First-principles data

Calculations on TmY₇Ac₈O₂₄ [P1̄, #2] with r2SCAN yield a lowest optical vibration at Γ of 36 cm⁻¹ and a mean frequency of the polar vibrations of 115 cm⁻¹.
With r²SCAN+U, we obtain for PrRuO₄ [P2₁/c, #14] a lowest optical vibration at Γ of 47 cm⁻¹.